compound & case & functional & remark & result \\
\hline
(Mg, Hf)-codoped w-GaN with Mg on 16.7% and Hf on 16.7% of cation sites & (0001) thin film under -2% biaxial strain, one quasirandom Ga32Mg8Hf8N48 supercell, monodomain state & LDA & not checked against measurements & stiffness coefficient C11 307 GPa; stiffness coefficient C12 153 GPa; stiffness coefficient C13 123 GPa; stiffness coefficient C33 302 GPa; stiffness coefficient C44 68 GPa \\
amorphous In-Ga-Zn oxide (In:Ga:Zn = 3:2:1) & Ga atom (bonded to 4 O; 3.03 Å from the defect) at an O vacancy (charge 0; the missing O was bonded to 2 In and 1 Ga; nearest metals In at 1.8 Å, In at 2.3 Å, Ga at 2.6 Å, Ga at 3.0 Å and Ga at 3.3 Å) & r²SCAN & such values missed their lab check; a learned potential made the glass; it may ionize in a larger cell & ⁷¹Ga quadrupolar coupling constant C_Q -10.2 MHz; EFG asymmetry parameter η 0.55 \\